Relaxed structures from a DFT study of F on C's site at the Si core of the Lomer edge dislocation in SiC (F-43m)

They can include metastable forms and reference structures, such as a clean host or a free molecule. Learned potentials proposed many of the starting structures, and made any amorphous part.

The defect in the dipole's cell (C279FSi280, charge +3), relaxed in r2SCAN:
560
Lattice="15.3561 -15.482 -1.5404 15.3562 15.482 1.5401 0 0 12.3218" pbc="T T T"
Si 15.292 -13.827 0.001
C 13.909 -12.653 -0.001
C 16.956 -12.727 -0.001
Si 15.74 -9.395 0.001
Si 18.816 -9.434 0.005
Si 12.734 -9.318 0
Si 9.728 -9.207 0
C 14.275 -8.263 0
C 17.312 -8.303 0
C 20.425 -8.342 0.001
C 8.188 -8.193 0
C 11.269 -8.205 0
Si 6.65 -5.167 0
Si 9.726 -5.164 0
Si 12.739 -5.076 0
Si 15.74 -4.995 0
Si 18.825 -4.945 0
Si 21.967 -4.867 0.001
Si 25.118 -4.868 0.001
C 8.186 -4.173 0
C 5.175 -4.061 0.001
C 11.198 -4.059 0
C 14.174 -3.915 0.001
C 17.223 -3.866 0
C 20.344 -3.79 0
C 26.742 -3.793 0
C 23.543 -3.69 0
Si 7.032 -1.053 -0.002
Si 9.355 -1.044 0
Si 4.088 -0.753 0.019
Si 12.26 -0.721 0.012
Si 1.074 -0.613 0.005
Si 15.286 -0.6 0.001
Si 18.373 -0.52 0
Si 28.708 -0.525 0
Si 21.557 -0.362 0
Si 25.528 -0.364 0
C 15.059 -14.911 1.54
Si 14.065 -11.565 1.54
Si 17.11 -11.632 1.542
C 18.755 -10.558 1.54
C 15.661 -10.49 1.54
C 12.675 -10.373 1.54
Si 8.188 -7.185 1.54
Si 11.271 -7.187 1.54
Si 14.286 -7.196 1.54
Si 17.323 -7.19 1.541
Si 20.431 -7.184 1.546
Si 23.544 -7.18 1.548
C 6.641 -6.174 1.541
C 9.733 -6.173 1.54
C 12.778 -6.118 1.54
C 15.79 -6.085 1.541
C 18.868 -6.073 1.54
C 21.988 -6.029 1.541
Si 8.188 -3.176 1.541
Si 5.248 -3.03 1.543
Si 11.13 -3.024 1.541
Si 14.061 -2.839 1.544
Si 17.11 -2.765 1.541
Si 20.263 -2.663 1.54
Si 26.821 -2.666 1.54
Si 23.542 -2.53 1.54
C 6.766 -2.045 1.538
C 9.607 -2.046 1.538
C 12.465 -1.778 1.549
C 15.479 -1.681 1.542
C 18.569 -1.616 1.54
C 28.517 -1.618 1.541
C 21.777 -1.48 1.54
C 25.31 -1.481 1.54
Si 6.178 1.438 1.542
Si 10.223 1.412 1.533
Si 3.01 1.585 1.546
Si 13.37 1.58 1.541
Si 16.439 1.654 1.54
Si 19.449 1.756 1.54
Si 27.638 1.756 1.54
Si 22.257 2.087 1.54
Si 24.831 2.087 1.54
C 8.17 2.415 1.497
C 4.758 2.659 1.541
C 11.62 2.656 1.541
C 14.778 2.755 1.54
C 17.825 2.829 1.54
C 20.704 3.049 1.54
C 26.384 3.05 1.54
C 23.544 3.324 1.54
Si 12.916 6.042 1.544
Si 15.991 6.084 1.541
Si 18.998 6.162 1.54
Si 22.004 6.274 1.54
C 8.189 7.127 1.546
C 11.308 7.138 1.542
C 14.419 7.176 1.541
C 17.457 7.217 1.54
C 20.462 7.276 1.54
Si 18.992 10.401 1.541
Si 12.902 10.532 1.541
Si 15.988 10.48 1.541
C 14.506 11.613 1.541
C 17.555 11.562 1.543
C 3.907 -1.786 1.556
Si 6.61 6.004 1.58
Si 9.771 5.999 1.576
Si 15.3 -13.825 3.08
C 13.912 -12.654 3.08
C 16.963 -12.727 3.08
Si 15.741 -9.396 3.08
Si 18.819 -9.435 3.08
Si 12.734 -9.319 3.08
Si 9.728 -9.207 3.08
C 14.275 -8.264 3.08
C 17.312 -8.304 3.08
C 20.428 -8.345 3.08
C 8.188 -8.193 3.08
C 11.269 -8.205 3.08
Si 6.651 -5.165 3.081
Si 9.726 -5.163 3.081
Si 12.737 -5.076 3.081
Si 15.738 -4.994 3.081
Si 18.824 -4.943 3.08
Si 21.966 -4.865 3.08
Si 25.119 -4.866 3.08
C 8.187 -4.171 3.081
C 5.177 -4.061 3.083
C 11.198 -4.059 3.081
C 14.172 -3.915 3.083
C 17.221 -3.865 3.081
C 20.342 -3.789 3.08
C 26.744 -3.791 3.08
C 23.543 -3.689 3.08
Si 7.04 -1.04 3.079
Si 9.341 -1.043 3.079
Si 4.16 -0.691 3.084
Si 12.222 -0.695 3.082
Si 1.105 -0.596 3.082
Si 15.271 -0.595 3.081
Si 18.367 -0.519 3.08
Si 28.719 -0.521 3.08
Si 21.555 -0.362 3.08
Si 25.531 -0.363 3.08
C 5.896 0.381 3.075
C 10.486 0.375 3.079
C 2.79 0.507 3.081
C 13.589 0.507 3.081
C 16.675 0.571 3.08
C 19.768 0.671 3.08
C 27.321 0.671 3.08
C 22.727 1.069 3.08
C 24.361 1.069 3.08
Si 8.184 3.615 3.114
Si 4.889 3.769 3.088
Si 11.487 3.763 3.085
Si 14.622 3.847 3.081
Si 17.666 3.915 3.08
Si 20.613 4.1 3.08
Si 26.475 4.101 3.08
Si 23.544 4.288 3.08
C 6.59 4.797 3.084
C 9.781 4.792 3.082
C 12.975 4.921 3.08
C 16.071 4.991 3.08
C 19.057 5.108 3.08
C 22.015 5.271 3.08
C 25.074 5.271 3.08
Si 11.299 8.293 3.086
Si 14.406 8.287 3.082
Si 17.445 8.282 3.081
Si 20.46 8.293 3.081
C 12.862 9.406 3.081
C 15.94 9.394 3.082
C 18.953 9.362 3.081
C 9.743 9.452 3.082
Si 17.665 12.634 3.087
Si 14.616 12.711 3.082
C 16.249 13.796 3.085
C 15.059 -14.911 4.62
Si 14.065 -11.565 4.62
Si 17.11 -11.632 4.618
C 18.755 -10.558 4.62
C 15.66 -10.49 4.62
C 12.675 -10.373 4.62
Si 8.188 -7.185 4.62
Si 11.271 -7.187 4.62
Si 14.286 -7.197 4.62
Si 17.323 -7.191 4.619
Si 20.431 -7.184 4.614
Si 23.544 -7.18 4.612
C 6.642 -6.175 4.62
C 9.733 -6.174 4.62
C 12.778 -6.119 4.62
C 15.791 -6.086 4.62
C 18.868 -6.074 4.62
C 21.988 -6.029 4.619
Si 8.188 -3.173 4.62
Si 5.251 -3.021 4.62
Si 11.127 -3.022 4.62
Si 14.053 -2.833 4.62
Si 17.107 -2.763 4.62
Si 20.262 -2.663 4.62
Si 26.824 -2.665 4.62
Si 23.542 -2.529 4.62
C 6.769 -2.041 4.62
C 9.607 -2.044 4.62
C 3.925 -1.764 4.62
C 12.453 -1.766 4.62
C 15.474 -1.678 4.62
C 18.566 -1.615 4.62
C 28.522 -1.616 4.62
C 21.776 -1.48 4.62
C 25.312 -1.481 4.62
Si 6.216 1.435 4.62
Si 10.169 1.429 4.62
Si 3.03 1.592 4.62
Si 13.349 1.589 4.62
Si 16.432 1.656 4.62
Si 19.447 1.756 4.62
Si 27.641 1.757 4.62
Si 22.257 2.087 4.62
Si 24.832 2.087 4.62
C 8.182 2.406 4.62
C 4.774 2.657 4.62
C 11.602 2.656 4.62
C 14.77 2.754 4.62
C 17.821 2.828 4.62
C 20.703 3.049 4.62
C 26.386 3.049 4.62
C 23.544 3.324 4.62
Si 6.614 5.974 4.62
Si 9.758 5.968 4.62
Si 12.911 6.042 4.62
Si 15.99 6.083 4.62
Si 18.998 6.161 4.62
Si 22.004 6.274 4.62
C 8.187 7.12 4.62
C 11.3 7.132 4.62
C 14.418 7.174 4.62
C 17.456 7.216 4.62
C 20.462 7.275 4.62
Si 18.995 10.403 4.622
Si 12.906 10.534 4.621
Si 15.991 10.483 4.623
C 14.509 11.614 4.622
C 17.559 11.564 4.625
Si 8.184 3.615 6.127
Si 15.292 -13.827 6.159
C 13.909 -12.653 6.161
C 16.956 -12.727 6.161
Si 15.74 -9.395 6.159
Si 18.816 -9.434 6.155
Si 12.733 -9.318 6.16
Si 9.728 -9.207 6.16
C 14.275 -8.264 6.16
C 17.312 -8.304 6.16
C 20.425 -8.343 6.159
C 8.188 -8.193 6.16
C 11.269 -8.205 6.16
Si 6.651 -5.165 6.159
Si 9.726 -5.163 6.16
Si 12.737 -5.076 6.16
Si 15.738 -4.995 6.159
Si 18.825 -4.945 6.16
Si 21.967 -4.866 6.159
Si 25.119 -4.868 6.159
C 8.187 -4.171 6.16
C 5.177 -4.061 6.158
C 11.198 -4.059 6.16
C 14.172 -3.915 6.158
C 17.222 -3.865 6.16
C 20.343 -3.79 6.16
C 26.744 -3.792 6.16
C 23.543 -3.69 6.16
Si 7.04 -1.04 6.162
Si 9.341 -1.043 6.161
Si 4.16 -0.691 6.157
Si 12.222 -0.695 6.159
Si 1.105 -0.596 6.159
Si 15.271 -0.595 6.16
Si 18.367 -0.519 6.16
Si 28.719 -0.521 6.16
Si 21.555 -0.362 6.16
Si 25.531 -0.363 6.16
C 5.896 0.381 6.165
C 10.485 0.375 6.162
C 2.79 0.507 6.16
C 13.589 0.507 6.159
C 16.675 0.571 6.16
C 19.768 0.671 6.16
C 27.321 0.671 6.16
C 22.727 1.07 6.16
C 24.361 1.069 6.16
Si 4.889 3.769 6.152
Si 11.487 3.763 6.156
Si 14.622 3.847 6.159
Si 17.667 3.915 6.16
Si 20.613 4.1 6.16
Si 26.475 4.101 6.16
Si 23.544 4.288 6.16
C 6.59 4.797 6.157
C 9.781 4.792 6.159
C 12.975 4.921 6.16
C 16.071 4.991 6.16
C 19.057 5.108 6.16
C 22.015 5.271 6.16
C 25.074 5.271 6.16
Si 11.299 8.293 6.155
Si 14.406 8.286 6.16
Si 17.445 8.282 6.16
Si 20.461 8.292 6.16
C 12.863 9.405 6.16
C 15.94 9.392 6.16
C 18.953 9.361 6.16
C 9.743 9.452 6.159
Si 17.679 12.648 6.161
Si 14.623 12.716 6.161
C 16.259 13.803 6.161
C 15.043 -14.915 7.7
Si 14.062 -11.564 7.699
Si 17.104 -11.63 7.694
C 18.757 -10.555 7.699
C 15.659 -10.488 7.701
C 12.674 -10.372 7.701
Si 8.188 -7.185 7.7
Si 11.272 -7.187 7.7
Si 14.286 -7.196 7.7
Si 17.325 -7.191 7.7
Si 20.434 -7.186 7.7
Si 23.544 -7.179 7.696
C 6.641 -6.174 7.7
C 9.734 -6.173 7.7
C 12.778 -6.118 7.7
C 15.791 -6.086 7.7
C 18.87 -6.076 7.701
C 21.989 -6.03 7.7
Si 8.188 -3.176 7.7
Si 5.248 -3.031 7.697
Si 11.13 -3.025 7.7
Si 14.061 -2.839 7.696
Si 17.11 -2.765 7.7
Si 20.263 -2.664 7.7
Si 26.821 -2.666 7.7
Si 23.542 -2.53 7.7
C 6.766 -2.046 7.702
C 9.607 -2.046 7.703
C 3.907 -1.786 7.685
C 12.465 -1.778 7.692
C 15.479 -1.681 7.699
C 18.57 -1.616 7.7
C 28.516 -1.618 7.7
C 21.777 -1.481 7.7
C 25.31 -1.481 7.7
Si 6.178 1.438 7.699
Si 10.223 1.412 7.707
Si 3.01 1.585 7.694
Si 13.37 1.58 7.7
Si 16.439 1.654 7.701
Si 19.449 1.756 7.701
Si 27.638 1.756 7.7
Si 22.257 2.087 7.701
Si 24.831 2.087 7.701
C 8.17 2.415 7.744
C 4.758 2.659 7.7
C 11.62 2.656 7.699
C 14.778 2.754 7.701
C 17.825 2.828 7.701
C 20.705 3.049 7.701
C 26.384 3.05 7.701
C 23.545 3.324 7.701
Si 6.61 6.004 7.66
Si 9.771 5.999 7.664
Si 12.916 6.041 7.697
Si 15.991 6.083 7.699
Si 18.998 6.161 7.7
Si 22.004 6.274 7.7
C 8.189 7.127 7.694
C 11.308 7.138 7.698
C 14.419 7.175 7.7
C 17.457 7.216 7.7
C 20.463 7.275 7.7
Si 18.995 10.402 7.699
Si 12.904 10.533 7.7
Si 15.991 10.482 7.698
C 14.508 11.614 7.699
C 17.559 11.563 7.696
Si 8.195 3.851 8.924
Si 15.266 -13.836 9.241
C 13.899 -12.651 9.241
C 16.928 -12.719 9.241
Si 15.742 -9.395 9.241
Si 18.821 -9.434 9.241
Si 12.734 -9.318 9.241
Si 9.728 -9.207 9.241
C 20.435 -8.35 9.241
C 14.276 -8.264 9.241
C 17.315 -8.305 9.241
C 8.188 -8.192 9.241
C 11.27 -8.205 9.241
Si 6.65 -5.167 9.24
Si 9.726 -5.164 9.241
Si 12.739 -5.076 9.241
Si 15.74 -4.995 9.24
Si 18.826 -4.945 9.241
Si 21.968 -4.867 9.241
Si 25.118 -4.869 9.241
C 8.186 -4.173 9.241
C 5.175 -4.062 9.24
C 11.198 -4.059 9.241
C 14.174 -3.915 9.239
C 17.223 -3.866 9.24
C 20.344 -3.791 9.241
C 26.742 -3.793 9.24
C 23.543 -3.691 9.241
Si 7.032 -1.054 9.243
Si 9.355 -1.044 9.241
Si 4.088 -0.753 9.221
Si 12.26 -0.721 9.229
Si 1.074 -0.613 9.236
Si 15.286 -0.6 9.24
Si 18.374 -0.52 9.241
Si 28.708 -0.525 9.24
Si 21.557 -0.363 9.241
Si 25.528 -0.364 9.241
C 5.822 0.33 9.215
C 10.563 0.33 9.228
C 2.756 0.487 9.232
C 13.614 0.497 9.239
C 16.687 0.569 9.241
C 19.773 0.67 9.241
C 27.314 0.67 9.241
C 22.727 1.07 9.241
C 24.36 1.07 9.241
Si 11.517 3.747 9.233
Si 4.875 3.769 9.214
Si 14.633 3.845 9.24
Si 17.671 3.915 9.241
Si 20.615 4.1 9.241
Si 26.474 4.101 9.241
Si 23.544 4.288 9.241
C 6.594 4.805 9.242
C 9.789 4.803 9.237
C 12.979 4.924 9.24
C 16.075 4.994 9.24
C 19.059 5.109 9.241
C 22.015 5.271 9.241
C 25.074 5.272 9.241
Si 11.297 8.291 9.241
Si 14.406 8.286 9.24
Si 17.445 8.282 9.24
Si 20.46 8.293 9.24
C 12.861 9.403 9.241
C 15.939 9.393 9.239
C 18.953 9.362 9.24
C 9.742 9.451 9.24
Si 17.665 12.634 9.233
Si 14.616 12.711 9.238
C 16.249 13.795 9.236
C 15.043 -14.915 10.782
Si 14.062 -11.564 10.783
Si 17.104 -11.63 10.788
C 18.757 -10.555 10.783
C 15.659 -10.488 10.781
C 12.674 -10.372 10.781
Si 8.188 -7.185 10.781
Si 11.272 -7.187 10.781
Si 14.287 -7.196 10.781
Si 17.325 -7.191 10.781
Si 20.434 -7.186 10.781
Si 23.544 -7.179 10.786
C 6.641 -6.175 10.781
C 9.734 -6.173 10.781
C 12.779 -6.118 10.781
C 15.792 -6.086 10.781
C 18.87 -6.075 10.781
C 21.989 -6.03 10.782
Si 8.188 -3.18 10.781
Si 5.244 -3.034 10.781
Si 11.132 -3.024 10.781
Si 14.063 -2.84 10.781
Si 17.112 -2.766 10.781
Si 20.264 -2.664 10.781
Si 26.819 -2.667 10.781
Si 23.541 -2.53 10.781
C 6.765 -2.048 10.781
C 9.604 -2.046 10.781
C 3.901 -1.789 10.781
C 12.468 -1.778 10.781
C 15.483 -1.682 10.781
C 18.572 -1.617 10.781
C 28.513 -1.619 10.781
C 21.778 -1.481 10.781
C 25.308 -1.482 10.781
Si 5.685 1.203 10.781
Si 10.453 1.314 10.781
Si 2.901 1.534 10.781
Si 13.418 1.576 10.781
Si 16.454 1.653 10.781
Si 19.454 1.756 10.781
Si 27.631 1.755 10.781
F 8.923 2.026 10.782
Si 22.258 2.087 10.781
Si 24.83 2.087 10.781
C 4.727 2.699 10.781
C 11.692 2.651 10.781
C 14.807 2.755 10.781
C 17.834 2.829 10.781
C 20.707 3.05 10.781
C 26.382 3.051 10.781
C 23.545 3.324 10.781
Si 6.629 5.998 10.781
Si 9.749 5.99 10.781
Si 12.913 6.041 10.781
Si 15.991 6.084 10.781
Si 18.998 6.162 10.781
Si 22.004 6.274 10.781
C 8.189 7.127 10.781
C 11.297 7.128 10.781
C 14.417 7.175 10.781
C 17.456 7.217 10.781
C 20.462 7.276 10.781
Si 18.992 10.401 10.78
Si 12.902 10.532 10.781
Si 15.988 10.48 10.78
C 14.506 11.612 10.78
C 17.555 11.562 10.778
C 5.822 0.33 12.348
C 10.563 0.33 12.335
C 2.756 0.487 12.33
C 13.614 0.497 12.323
C 16.686 0.569 12.322
C 19.773 0.67 12.321
C 27.314 0.67 12.321
C 22.727 1.07 12.321
C 24.36 1.07 12.321
Si 11.517 3.747 12.33
Si 4.875 3.769 12.349
Si 14.633 3.845 12.322
Si 17.671 3.916 12.322
Si 20.614 4.1 12.321
Si 26.474 4.101 12.322
Si 23.544 4.289 12.321
C 6.594 4.805 12.32
C 9.789 4.803 12.325
C 12.979 4.924 12.322
C 16.075 4.994 12.322
C 19.059 5.11 12.322
C 22.015 5.272 12.322
C 25.074 5.272 12.321
Si 11.297 8.291 12.321
Si 14.405 8.286 12.322
Si 17.444 8.282 12.322
Si 20.46 8.293 12.322
C 12.86 9.403 12.321
C 15.938 9.393 12.321
C 18.952 9.362 12.322
C 9.742 9.451 12.322
Si 17.658 12.628 12.321
Si 14.611 12.708 12.321
C 16.244 13.793 12.321
Si 8.195 3.851 12.638
